AlC3NS2Cl5 in P-1 by DFT (r2SCAN) → r2SCAN band gap without spin-orbit coupling 0.91 eV
monoclinic CsSrAsSe4 in P2_1/m by DFT (r2SCAN) → r2SCAN band gap without spin-orbit coupling 1.44 eV
rhombohedral Sr2AgN in R3m by DFT (r2SCAN) → r2SCAN band gap without spin-orbit coupling 0.30 eV
monoclinic CsRbGeSe2S in C2/m by DFT (r2SCAN) → r2SCAN band gap without spin-orbit coupling 2.29 eV